Within r2SCAN, cleavage along the (10-10) plane of SiC [#186] (6H polytype, a cut that shares one atomic plane's atoms between the two sides, with Si and C outermost on both sides) is found to have a longitudinal elastic stiffness along the plane's normal of 525 GPa.